Calculated properties

| Formula | Space group | Case | Functional | Remark | Result |
|---|---|---|---|---|---|
| HCOOH* → HCOO* + H* on Ru(0001) precovered with 5.9 CO/nm² | - | slab cell with a surface area of 1.02 nm² | harmonic transition-state theory on rev-vdW-DF2 | this method missed its lab check on clean surfaces' barriers | log10 of the forward rate constant in s⁻¹ (200 °C) 10.5; log10 of the forward rate constant in s⁻¹ (300 °C) 11.0; log10 of the forward rate constant in s⁻¹ (400 °C) 11.4; log10 of the backward rate constant in s⁻¹ (300 °C, per site at unit coverages) 2.4 |
| interstitial H near SiO₂ on Si-strained Si₀.₇₅Ge₀.₂₅(110) | - | 0.3 Å into the Si₀.₇₅Ge₀.₂₅ from interface 1, 2 Si neighbours at charge +1, 1 Si at charge -1 | HSE06 | one site in one model; a metastable level; its rebonding leaves an atom further out short of a bond; this method missed its lab check | transition level above valence band of amorphous SiO2 (0/-1) 4.04 eV; transition level below conduction band of amorphous SiO2 (0/-1) 3.44 eV |
| amorphous In-Ga oxide (In:Ga = 1:1) | - | In atom (bonded to 5 O at 2.06 to 2.20 Å), defect-free, quenched sample 7 | HSE06 on r2SCAN geometries | such values missed their lab check, which had only other elements; a learned potential made the glass | quadrupole coupling C_Q of ¹¹⁵In 266 MHz |
| a free-standing (0001) film of 4 cation layers cut from hexagonal (P-3m1) La2O3 | - | indexed on a 3.9 × 3.9 × 6.1 Å cell, 2×2 cell, with 3 × (O replaced by NH) on each face per 53 Å² cell | r2SCAN+rVV10 | not checked against measurements; sensitive to the arrangement of H; the k-mesh can miss a band edge | electron affinity (from the bulk band edge, mean of both faces) 1.21 eV |
| hydroxylated α-cristobalite SiO₂(101) (single silanols, 4.9 OH/nm²) | - | band of the antisymmetric C-H stretch of CH3 bonded to C (2 modes per cell) at the reacting site before the step O-Hf(NEtMe)(OH)2* + H2O → O-Hf(OH)3* + HNEtMe (earlier: Hf(NEtMe)4 binds at O-H and loses NEtMe as HNEtMe, then H2O replaces the grafted group's NEtMe with OH, releasing HNEtMe (twice)), 1.6 nm² per periodic cell | rev-vdW-DF2 | - | mean length of the stretching bonds 1.102 Å |
| 4H-SiC | P6₃mc, hexagonal | Sc–O defect pair (Sc(Si)–Oᵢ), 4H polytype, charge +1, spin 1, on the quasi-cubic site of Si, about C1 symmetry, nucleus: C with 3 Si at 1.85 to 1.88 Å and 1 Sc at 2.13 Å, 3.68 Å from the atom with the most spin | r2SCAN on HSE06 geometries | the ground state is unsure; in a test radical the isotropic part was over 25% off the all-electron value | isotropic ¹³C hyperfine coupling a 35.6 MHz; axial ¹³C hyperfine coupling b (A∥ = a + 2b) 21.6 MHz |
| Si₅₂N₅₆H₁₆ supercell representing Si-rich amorphous SiN:H with 13 at% H | - | one He atom, at one cell's bottleneck, in a ring of 9 Si and 5 N atoms, centred 1.33 Å from the nearest atom of the undisturbed glass, closest contact He to H 1.87 Å | r2SCAN+rVV10 | the glass is a bond-switching model | length of the hop over the barrier 4.5 Å; largest net move of an atom of the glass in the hop over the barrier 0.4 Å; barrier of that single hop from its shallower side (at coarser settings) 0.66 eV; barrier of that single hop from its deeper side (at coarser settings) 0.84 eV |
| gallium zinc oxide (amorphous, 1 Ga per 2 Zn) | - | Zn atom (neighbours O at 1.95, 2.00 and 2.32 Å; H at 1.56 Å; nearest metal Zn at 2.77 Å; 1.56 Å from the defect) at an O vacancy holding one H (charge -1; as H on metal; the missing O was bonded to 1 Ga and 2 Zn; nearest metals Zn at 1.5 Å, Ga at 1.6 Å, Zn at 1.9 Å, Ga at 3.2 Å and Zn at 3.2 Å) | HSE06 ΔSCF on r2SCAN geometries | not checked against measurements; a learned potential made the glass; metals trap two of the electrons, and in HSE06 such forms are almost never as stable as charge +1; without the cell's charged background, about 0.2 eV higher per unit of positive charge | core-level Zn 2p binding-energy shift (relative to its element's mean in the defect-free film) -0.17 eV |
| rutile GeO₂ | - | As–vacancy defect pair (As(Ge)–v(O)), charge -1, atom: Ge with 5 O at 1.91 to 1.96 Å, 1.8 Å from the defect | r2SCAN | the vacancy's electrons may be shared out unevenly | Bader charge of Ge (ground state) 1.98 e; change in the Bader charge of Ge (from the perfect crystal) -0.60 e |
| β-Si₃N₄(0001) with NH₂ and NH coverages of 6.0 and 6.0 nm⁻² | - | band of the twist of NH2 bonded to Hf and Si (the highest in wavenumber of 3 such; one mode per cell) at the reacting site after the step N-H* + HfBr4 → N-HfBr3* + HBr, 1.5 nm² per periodic cell | rev-vdW-DF2 | such values missed their lab check in r2SCAN+rVV10; the product may have lower forms | harmonic wavenumber 935 cm-1 |
| indium gallium oxide (amorphous, 1 In per 5 Ga) | - | O atom (neighbours Ga at 1.95 Å (which has 3 O), Ga at 2.00 Å (5 O), In at 2.10 Å (3 O), In at 2.58 Å (5 O); 2.59 Å from the defect) at an O vacancy holding one H (charge -1; as H on metal; the missing O was bonded to 1 In and 2 Ga; nearest metals In at 1.8 Å, Ga at 2.0 Å, Ga at 2.2 Å, Ga at 3.3 Å and Ga at 3.5 Å) | HSE06 on r2SCAN geometries | such values missed their lab check; a learned potential made the glass; metals trap two of the electrons, and in HSE06 such forms are almost never as stable as charge +1 | quadrupole coupling C_Q of ¹⁷O 4.59 MHz; field-gradient asymmetry η 0.41 |
| W₂C | P-31m, trigonal | Na diffusion by exchange with a vacancy, replacing tungsten, with a tungsten-site vacancy as its partner | optB86b-vdW on r2SCAN geometries | not checked against measurements | solute-vacancy binding energy (positive if they attract) 0.41 eV |
| unsupported (101) nanosheet comprising 8 cationic layers of orthorhombic Pca21-HfO₂ | - | polarization axis c, +1.5% applied biaxial strain, 1 OH⁻ bound to the positively poled surface and as many H⁺ to the negatively poled one per 37 Å² cell | HSE06 on r2SCAN+rVV10 geometries | not checked against measurements; the bare film is only metastable | energy change from the bare film (per pair of charges put on the faces, taking up H2O, negative if favorable) -2.727 eV |
| O vacancy with 2 N in place of 2 O beside it near the interface of Al2O3 on Si(001) | - | interface 1 (upper Si(001) against Al₂O₃) + 0.2 Å into a-Al₂O₃ | HSE06 | one site in one model; a metastable level; includes a wider rearrangement of the stack; its rebonding leaves an atom further out short of a bond; this method missed its lab check | transition level above valence band of Si (-1/-2) 0.07 eV |
| MoSi₂ | I4/mmm, tetragonal | cleavage through a sheet of N on Si sites in the (001) plane, C11b structure, 2.44 N per nm² or 1 per 4 primitive cells of the plane, charge-neutral cell, cleaved between atomic planes 1.33 Å apart, Si-terminated on both sides | r2SCAN | - | rigid separation energy (at a rigid opening of 0.25 Å) 0.330 J/m²; rigid separation energy (at a rigid opening of 0.45 Å) 0.856 J/m²; rigid separation energy (at a rigid opening of 0.57 Å) 1.206 J/m²; rigid separation energy (at a rigid opening of 0.65 Å) 1.441 J/m²; rigid separation energy (at a rigid opening of 0.9 Å) 2.136 J/m²; rigid separation energy (at a rigid opening of 1.4 Å) 3.155 J/m² |
| reaction NiCp(NO)* → Ni(cyclo[CCHCHCHCH])(NO)* + H* on Al-terminated NiAl(100) | - | - | optB88-vdW//rev-vdW-DF2 | the same calculation in rev-vdW-DF2 missed its lab check; it probably has a faster way to split | energy of the transition state relative to the gas-phase reactant -2.84 eV |
| GaAs | - | Bi atom occupying a Ga lattice site (Bi(Ga)), total spin moment of 1 μB in the +1 charge state and 0 μB in the 0 charge state | HSE06 | - | mass-weighted displacement ΔQ between the charge states (+1/0) 1.42 amu^½ Å; largest displacement of an atom between the charge states (+1/0) 0.06 Å |
| H-covered Si(110) with one adatom bound to each topmost Si | - | etch step (*Si)(*SiH)2SiF + H2O2(g) → (*SiH)2SiF(OH) + *Si(OH) (H2O2 breaking the Si-Si back bond), A_cell = 1.25 nm² | r2SCAN+rVV10 | - | length of the new Si-O bond in the product (shorter of two) 1.67 Å; length of the new Si-O bond in the product (longer of two) 1.68 Å |
| SiH₂Cl₂ on wurtzite ZnO(0001) fluorinated with 5.6 nm⁻² bridging F | - | coverage 0.92 per nm², reacted: split into SiH2FCl (with F from the surface, unbound) and Cl (on Zn), 1 Si-Cl bond opened | HSE06-D3//r2SCAN+rVV10 | not checked against measurements; the slab has an unscreened polarization field; other products may be lower | reactive adsorption energy from the gas (negative if exothermic) -1.92 eV |
| Al3Hf | I4/mmm | free-standing 0.79 nm diameter [110] nanowire, D022 structure, 16 atoms per repeat, as Al12Hf4, 300 K, current along the wire, by projection on atomic spheres | r2SCAN | magnetic here, unlike the bulk, perhaps spuriously; another spin state competes; very sensitive to the Fermi level | share of the ballistic conductance (on the undercoordinated atoms) 98.0 % |
| gas-phase insertion pathway from Si(CH₃)₄ + SiCl₂ to CH₃Si(CH₃)₂SiCl₂CH₃ | - | - | ωB97X-D3(BJ) | - | Si-C distance (broken bond, in the product) 3.59 Å; Si-C Mayer bond order (broken bond, in the product) 0.00; Si-Si distance (new bond in the product) 2.32 Å; Si-Si Mayer bond order (new bond in the product) 0.89; Si-C distance (new bond in the product) 1.86 Å; Si-C Mayer bond order (new bond in the product) 1.16 |
| am-InGaZnO₄ | - | O atom (bonded to 3 In; 2.95 Å from the defect) at interstitial H (charge -1; as H on metal; nearest metals Zn at 1.6 Å, In at 1.9 Å, Zn at 2.5 Å, Ga at 3.5 Å and Ga at 3.5 Å) | r2SCAN | such values missed their lab check; a learned potential made the glass; usually not the lowest form at this charge | quadrupole coupling C_Q of ¹⁷O 5.59 MHz; field-gradient asymmetry η 0.16 |
| P | Cmce, orthorhombic | black phosphorus structure, a < c < b, uniaxial tension along [100], other stresses relaxed | r2SCAN+rVV10 | not checked against measurements; in r2SCAN+rVV10 an instability sets in before the peak | engineering tensile strain at the peak stress 25 % |
| amorphous oxide with a metal composition of In:Ga:Zn = 2:1:1 | - | O atom (bonded to 1 In, 1 Ga and 1 Zn at 1.88 to 2.19 Å), defect-free, melt-quenched sample 8 | r2SCAN | such values missed their lab check; a learned potential made the glass | quadrupole coupling C_Q of ¹⁷O 4.04 MHz; field-gradient asymmetry η 0.42 |
| Nb₄N₃ | I4/mmm, tetragonal | vanadium diffusion by exchange with a vacancy, replacing niobium, with a niobium-site vacancy as its partner | r2SCAN | - | Bader charge of V (at the transition state) 1.32 e; magnetic moment of V (at the transition state) 1.43 μB; relaxation volume (at the transition state) -5.3 Å³; shortest V-N distance (at the transition state) 2.13 Å; shortest V-Nb distance (at the transition state) 2.77 Å |
| freestanding (100) film of cubic-phase CeO₂ (fluorite, space group Fm-3m) with a thickness of 6 cation layers | - | 29 Å² surface cell, 1 O swapped for NH on each of the top and bottom faces | HSE06 on r2SCAN+rVV10 geometries | not checked against measurements; sensitive to the arrangement of H; the k-mesh can miss a band edge | ionisation energy (mean of both faces) 6.19 eV; electron affinity (mean of both faces) 4.07 eV; computed band gap (counting any surface states) 2.12 eV |
| rhombohedral AlLaO₃ | - | oxygen divacancy (v(O)–v(O)), charge state +2 | r2SCAN | such values missed their lab check | initial-state O 1s binding-energy shift from the perfect crystal (mean over 2 atoms 3.9 Å from the defect's centre) 0.44 eV |
| fluorine-terminated anatase TiO₂(101) (5.2 terminal F/nm², 5.2 bridging F/nm²) | - | O atom (in Cl2MoO2; bonded to Mo, and to 2 Ti of the surface) of reacted MoO2Cl2 (turned into Cl2FMoO2 (with F from the slab, on F and Ti)), adsorption density 0.86 nm⁻² | HSE06 ΔSCF on r2SCAN+rVV10 geometries | its lab check passed, but had no case like this; other products may be lower | core-level O 1s binding energy (from the vacuum level of the adsorbate-free surface, calibrated to one measured line) 537.65 eV; core-level O 1s binding-energy shift (relative to the substrate's own line) 0.11 eV |
| wurtzite AlN | P63mc | B on Al's site next to Mg on Al's site, charge 0, spin 1/2, about Cs symmetry, nucleus: N with 3 Al at 1.89 to 1.90 Å, with the most spin | PBEsol on HSE06 geometries | - | isotropic ¹⁴N hyperfine coupling a 18.6 MHz; axial ¹⁴N hyperfine coupling b (A∥ = a + 2b) 31.8 MHz; quadrupole coupling eQVzz/h of ¹⁴N 4.98 MHz; net spin on the atom (in its Voronoi cell) 0.704 electrons |
| Cl migration from adsorbed ZrCl₄ to adsorbed Al(N(CH₃)₂)3 to give Al(N(CH₃)₂)3Cl* + ZrCl₃* on Al-terminated D023-ZrAl₃(110) | - | - | harmonic transition-state theory on optB88-vdW//rev-vdW-DF2 | the same calculation in rev-vdW-DF2 missed its lab check on barriers | log10 of the forward rate constant in s⁻¹ (200 °C, per site at unit coverages) -0.6; log10 of the forward rate constant in s⁻¹ (300 °C, per site at unit coverages) 1.9; log10 of the forward rate constant in s⁻¹ (400 °C, per site at unit coverages) 3.7; log10 of the backward rate constant in s⁻¹ (300 °C, per site at unit coverages) 9.9 |
| ordered AlSb₀.₇₅As₀.₂₅ | P-43m, cubic | Pt interstitial (Ptᵢ), ordered alloy, elemental reference states for all atomic chemical potentials | r2SCAN+rVV10 with HSE06 band edges | a lower state may be missing; not checked against measurements | formation energy with Fermi level in mid gap 0.72 eV; most stable charge with Fermi level in mid gap 0.00 e |
| amorphous oxide with a metal composition of In:Ga:Zn = 2:1:3 | - | In atom (bonded to 6 O; 2.65 Å from the defect) at interstitial H (charge -1; as H on metal; nearest metals Zn at 1.7 Å, Ga at 1.8 Å, In at 2.6 Å, Ga at 3.0 Å and Zn at 3.0 Å) | HSE06 on r2SCAN geometries | such values missed their lab check, which had only other elements; a learned potential made the glass; usually not the lowest form at this charge | quadrupole coupling C_Q of ¹¹⁵In -229 MHz |